Simulation summary

Within DFT (r2SCAN), ZrTiSi in I4/mmm, no. 139 is found to have a relative change in magnetic moment per unit volumetric strain, (dM/M)/(dV/V) of 1.29 and a hydrostatic bulk modulus of 133 GPa.
Sc₈P₃Se₄ in C2/m, no. 12 was studied in DFT (r2SCAN), where its V/N equals 20.4 Å³ per atom.